Calculated properties

| formula | space group | system | method | remark | result |
|---|---|---|---|---|---|
| TbAgTe2(001) | P-421m, #113 | 9.4 Å slab | HSE | not the ground state | largest single-site spin moment (m_max) 5.933 μ_B |
| Ag5Al3 | P-4m2, #115 | neutral Ag vacancy defect (VAg) (site 3 of 4), 32-atom supercell | OFR2 | - | DOS within ~0.4 eV of EF 0.291 states/eV per atom |
| La2Ni2O5 | P42/m | (101) surface, 8.3 Å film | HSE | - | IP 5.35 eV |
| VSn2(0001) | P6422, #181 | 12.1 Å slab | GGA-PBEsol | doubtful | surface energy 1.03 J/m2 |